Computed values

## hexagonal gallium nitride, F_i-Sc_Ga complex, charge 0, spin 1/2, about Cs symmetry, nucleus: Sc with 1 F at 1.94 Å and 4 N at 2.04 to 2.46 Å, part of the defect, 3.12 Å from the atom with the most spin
r2SCAN on HSE06 geometries results
remark: this charge is never the stable one
Voronoi atomic spin population ρ: -0.002 electrons

## one Se atom on free-standing single-layer 1H-MoS2 with an opposite-face S divacancy of minimal separation
RPBE-D3(0) on r2SCAN+rVV10 geometries results
remark: r2SCAN+rVV10 missed the one such barrier measured; bonds of the sheet break open; only between two bound sites, not for getting free; assumes that the spin changes freely; partly strain, at r2SCAN+rVV10's lattice constant
energy barrier for passing through the sheet from the landing site: 3.71 eV

## clean (110) surface of molybdenum, band of the symmetric N-C stretch of CH3 bonded to N (one mode per cell) at the reacting site before the step NMe2* + H* → HNMe2 (earlier: HNMe2 dissociates at a bond to H), 1.1 nm² cell
DFT-PBEsol results
mean internuclear distance r of the bonds taking part in the stretch: 1.463 angstrom

## Ge(100)-(2×1), with one H on each dimer atom, after replacing 0.8 H per nm² by F, reaction H(surface) + HF(g) → F(surface) + H2(g), 1.28 nm² cell
HSE06//r2SCAN+rVV10 results
remark: r2SCAN+rVV10 missed its lab check on metals
ΔEr averaged over coverage from 0 to this value: -0.20 eV

## gallium zinc oxide (amorphous, 1 Ga per 2 Zn), O atom (bonded to 4 Zn; 3.73 Å from the defect) at an O vacancy holding two H (charge +2; as one H on metal and a hydroxyl; the missing O was bonded to 1 Ga and 3 Zn; nearest metals Ga at 1.7 Å, Zn at 2.3 Å, Zn at 2.8 Å, Zn at 3.0 Å and Zn at 3.4 Å)
LAK on r2SCAN geometries results
remark: such values missed their lab check; a learned potential made the glass
¹⁷O C_Q: 3.66 MHz

## amorphous Si2N2O, reaction Si-O + H2S → Si-SH + H-O of one molecule with one Si-O bond, at one 1.61 Å bond picked as typical, with the attacked Si bonded to 1 O and 3 N, and the leaving O to 2 Si at an angle of 163° to the bond
PBE0-D3(BJ) on r2SCAN+rVV10 geometries results
remark: barely checked against measurements; a learned potential made the glass; other bonds change too; probably about 0.2 eV too low, to judge by coupled cluster on molecules; the highest of 2 saddles; a higher saddle may lie on the way
transition-state energy relative to the gas-phase molecule and pristine glass: 3.14 eV

## beta-Ga2O3, Tc-for-Ga substitution, charge +1, spin 3/2, on the Ga site with 6 O at a mean 2.00 Å, about Cs symmetry, nucleus: Ga with 4 O at 1.82 to 1.89 Å, 3.36 Å from the atom with the most spin
DFT-HSE06 results
e²qQ/h for ⁶⁹Ga: 19.7 MHz
quadrupolar asymmetry parameter ηQ: 0.09
Voronoi atomic spin population ρ: 0.004 electrons
s-orbital spin population in the atom's PAW sphere: 0.002 electrons
PAW-sphere p spin population of the atom: 0.003 electrons
integrated d spin density inside the atomic PAW sphere: 0.001 electrons

## an O vacancy in amorphous In-La oxide (In:La = 5:1)
HISS results
remark: a learned potential made the glass; not checked against measurements
standard deviation across sites of the minimum activation energy for a single vacancy jump, in the +2 charge state: 0.32 eV

## TaB2 in P6/mmm, Si migration by the vacancy mechanism, on Ta's site, paired with a vacancy of Ta
PBEsol on r2SCAN geometries results
remark: not checked against measurements; the host rearranges differently round the pair and the lone vacancy
solute–vacancy binding enthalpy at 0 K (positive when the pair is bound): 0.56 eV

## fluorinated rutile TiO2(110), with 5.2 terminal F and 5.2 bridging F per nm², etch step *TiF + HF(g) → *TiF-F + H (on 1 O) (HF splitting its H-F bond), 1.15 nm² cell
r2SCAN+rVV10 results
remark: sensitive to the slab's thickness; the surface is metastable, as it has a lower form
zero-point correction to the activation barrier from the adsorbed state: -0.04 eV
zero-point energy correction to the transition-state energy, relative to the separated reactants: 0.02 eV
ΔZPE of adsorption before reaction: 0.06 eV
zero-point correction to ΔEr, infinitely separated reactants to product: 0.15 eV

## AlTi2N in P63/mmc, vacancy-mediated Na diffusion, on Al's site, paired with a vacancy of Al
PBEsol on r2SCAN geometries results
remark: the same calculation in r2SCAN missed its lab check; diffusion in real samples may be far faster
activation energy of diffusion with equilibrium vacancies, referenced to bulk Al: 3.93 eV

## carbon in Fd-3m, H_i-Be_C complex, charge 0, spin 1/2, about Cs symmetry, nucleus: H with 1 C at 1.10 Å and 1 Be at 1.25 Å, part of the defect, 1.65 Å from the atom with the most spin
r2SCAN on HSE06 geometries results
remark: probably depends on the cell's size
¹H Fermi contact coupling: -16.2 MHz
¹H anisotropic hyperfine constant b (A∥ = a + 2b): 11.8 MHz
Voronoi atomic spin population ρ: 0.022 electrons

## ferroelectric Pca2_1 ZrO2(111) film sandwiched between Ru(0001) electrodes under short-circuit conditions, 6 cation planes thick, hcp Ru strained to fit the film, abrupt single-domain model, polarization counted from cubic fluorite, with 1/2 F added for each outermost cation at its top interface, polarized away from the top interface
LDA on r2SCAN+rVV10 geometries results
remark: not checked against measurements
normal component of the electric field within the film (negative if directed against the polarisation): 1.2 MV/cm

## sapphire (alumina), Zr_Al-N_O complex, charge 0
DFT-r2SCAN results
net Bader charge of one aluminum atom located 2.2 Å from the centre of the defect: 2.50 e
net Bader charge of one oxygen atom located 2.3 Å from the centre of the defect: -1.60 e
net Bader charge of one oxygen atom located 2.4 Å from the centre of the defect: -1.60 e
net Bader charge of one aluminum atom located 2.4 Å from the centre of the defect: 2.50 e
O Bader charge averaged over 2 atoms located 2.5 Å from the center of the defect: -1.57 e
net Bader charge of one aluminum atom located 2.6 Å from the centre of the defect: 2.50 e

## Ni in Fm-3m, B step (close-packed, with a triangular microfacet) on the (111) surface, unreconstructed, one layer high, from the vicinal (775) surface with terraces 13.4 Å wide, for the Ni atom with 7 neighbours within 2.94 Å
DFT-PBEsol results
outward displacement from the bulk position normal to the vicinal surface: -0.11 angstrom
mean bond strain with respect to the bulk crystal: -1.8 %
centroid of the occupied d-projected DOS with respect to EF: -1.69 eV
atomic moment μat: 0.74 μ_B

## AlH2(MeCp) adsorbed on Al-terminated D023-ZrAl3(110)
optB88-vdW//rev-vdW-DF2 results
remark: the same calculation in rev-vdW-DF2 missed its lab check on binding energies
G_ads (harmonic), 10 Pa, 200 °C: -1.11 eV
G_ads (harmonic), 10 Pa, 300 °C: -0.81 eV
G_ads (harmonic), 10 Pa, 400 °C: -0.52 eV

## polar orthorhombic (Pca21) Hf0.5Zr0.5O2 with Ca on 3.12% of the cation sites and Ta on 6.25% of the cation sites, stress-free, one quasi-random Zr15Hf14Ta2CaO64 cell, uniform polarization reversal with oxygen crossing the cation planes, through Pbcm
r2SCAN+rVV10 results
remark: this method missed its lab check; real films switch at far lower fields
intrinsic Ec from the steepest slope of the path (forward): 16.0 MV/cm
intrinsic Ec from the steepest slope of the path (backward): 16.2 MV/cm

## rhodium aluminide in Pm-3m, vacancy-mediated Sn diffusion, on Al's site, paired with a vacancy of Al
DFT-r2SCAN results
QTAIM charge of Sn in the ground-state configuration: 0.73 e
magnetic moment of the tin atom in the minimum-energy configuration: 0 μ_B
ΔV_rel (ground state): 1.6 Å3
closest Sn-Rh contact in the lowest-energy structure: 2.60 angstrom
closest Sn-Al contact in the lowest-energy structure: 3.02 angstrom

## shorted Hf0.5Zr0.5O2-based FeCAP (Pca21 phase, (111) orientation) with Pt(111) electrodes, 6 cation planes thick, ordered alloy, fcc Pt strained to fit the film, abrupt single-domain model, polarization counted from cubic fluorite, with W in place of all the outermost cations and 1 O added for each outermost cation at its top interface, polarized away from the top interface
PBEsol on r2SCAN+rVV10 geometries results
remark: not checked against measurements; an electrode reconstructed; sensitive to spin; the film became distorted at an interface; an electrode reconstructed in the reference capacitor
shift in the top-electrode electron injection barrier, referenced to the stoichiometric interface: -0.13 eV

## zinc-blende CdTe in F-43m, P on Te's site, charge -1, Td symmetry, atom: the defect's P, with 4 Cd as neighbours
DFT-r2SCAN results
on-site IFC along the stiffest principal axis (rest of the lattice fixed): 9.40 eV/Å²
self-force constant along the middle principal axis with the rest of the lattice frozen: 9.35 eV/Å²
on-site IFC (softest axis, other atoms fixed): 9.32 eV/Å²

## clean (111) surface of aluminum, Cl atom (bonded to Al of the surface) of the adsorbed product of the step BCl3 → BCl2* + Cl*, coverage 0.91 per nm²
RPBE ΔSCF on r2SCAN+rVV10 geometries results
remark: its lab check passed, but had no case like this; the product may have lower forms
Cl 2p3/2 BE (vs. EF, one-point calibration to experiment): 198.10 eV

## atomic H adsorbed on Rh(211) precovered with 2.2 hfac per nm², 1.78 nm² cell, hfac: hexafluoroacetylacetonate
rev-vdW-DF2 results
remark: the layer rearranges into a lower form than its reference; the search may have missed a lower arrangement of the layer
Bader charge on the adsorbate (net): -0.10 e
work function change upon adsorption, ΔΦ: 0.01 eV
highest unscaled harmonic adsorbate frequency ω_max: 1335 cm-1

## hydroxylated bixbyite Y2O3(111), with 3.1 bridging OH per nm², etch step *Y + *OH + HF(g) + HF(g) → *Y-F + HF(g) + H2O(g) (HF turning OH into H2O, with a second HF as the proton's relay), 1.94 nm² cell
RPBE//r2SCAN+rVV10 results
remark: not checked against measurements
reaction energy at infinite separation of both reactants and products: -0.69 eV

## β-silicon nitride, point defect Tc_Si, net spin 1 μB at charge -2 and 0 μB at charge -3, in a metastable form at charge -2
HISS results
remark: one charge is never the lowest (negative U); such values missed their lab check
emission FWHM at 0 K for electron capture in charge state -2: 0.52 eV
PL band width W(0 K) for hole capture by the -3 state: 0.54 eV

## glassy Al2SiO5, one Ne atom, at one cell's bottleneck, in a ring of 3 Al, 3 Si and 6 O atoms, centred 1.65 Å from the nearest atom of the undisturbed glass, closest contact Ne to O 2.29 Å
r2SCAN on r2SCAN+rVV10 geometries results
remark: not checked against measurements; a learned potential made the glass; bonds of the glass change
percolation barrier for permeation through the glass, measured from the free gas: 1.12 eV
activation energy for diffusion, from the most stable site to the top of the easiest path through the glass: 1.17 eV

## Ta diffusion along the (21-31) twin boundary in hcp Ru
DFT-r2SCAN results
remark: this method missed its lab check; may depend on the cell's width
Ta interstitial/interstitialcy migration energy, [-12-1-3] direction: 1.82 eV
migration barrier of the Ta interstitial or interstitialcy (in the plane, perpendicular to [-12-1-3]): 1.82 eV

## orthorhombic antipolar HfO2 (space group No. 61, Pbca) containing cerium on 6.25% of its cation sites, clamped to the polar phase's (001) plane at +1% biaxial strain, in its own lowest orientation, one quasi-random Hf30Ce2O64 cell
DFT (LDA) results
remark: not checked against measurements
energy relative to the polar o-phase (Pca2_1) film: -16.7 meV per formula unit

## α-cristobalite SiO2(101) with a single-silanol density of 4.9 nm⁻², band of the O-H stretch of weakly hydrogen-bonded OH bonded to Si (the higher in wavenumber of 2 such; one mode per cell) at the reacting site after the step O-H* + BCl3 → O-BCl2* + HCl, 1.6 nm² cell
DFT-PBEsol results
remark: not checked against measurements; the product may have lower forms; rough, from few k-points
sum of the two in-plane components of the infrared intensity per cell: 410 km/mol

## SiBrI2* → SiI2* + Br* on the Si-terminated Mo5Si3(110) surface
optB88-vdW//rev-vdW-DF2 results
remark: the same calculation in rev-vdW-DF2 missed its lab check; further bonds break past the saddle
transition-state energy relative to the adsorbed reactant: 0.12 eV

## indium gallium oxide (amorphous, 1 In per 5 Ga), O atom (bonded to 3 Ga; 1.54 Å from the defect) at interstitial H (charge -1; as a hydroxyl; nearest metals Ga at 2.5 Å, Ga at 2.5 Å, Ga at 2.6 Å, Ga at 2.6 Å and Ga at 2.9 Å)
LAK on r2SCAN geometries results
remark: such values missed their lab check; a learned potential made the glass; metals trap two of the electrons, and in HSE06 such forms are almost never as stable as charge +1; includes a lasting rearrangement of the glass
¹⁷O C_Q: 2.98 MHz

## PtAl2 in Fm-3m, dissolved K, rich limits set by the pure elements or spontaneous vacancies, ignoring other compounds
PBEsol on r2SCAN geometries results
remark: the same calculation in r2SCAN missed its lab check; this route is in doubt
equilibrium activation energy Q for diffusion via Al vacancies in the Pt-rich limit, measured from its lowest-energy site: 1.32 eV
Q (V_Al mechanism, equilibrium, Al-rich, from the most stable site): 3.42 eV

## (10-14) surface of FeCl2, reaction Fe* + 2 Cl* + Hhfac(g) → Fe vacancy + FeCl(hfac)(g) + HCl(g) at a top Fe atom (originally bonded to 5 Cl), 1.50 nm² cell
rev-vdW-DF2//r2SCAN+rVV10 results
remark: r2SCAN+rVV10 missed its lab check on which materials etch; includes a rearrangement of the surface; its electronic state is in doubt; the vacancy's form may be peculiar to r2SCAN+rVV10
net reaction energy per atom removed: 1.13 eV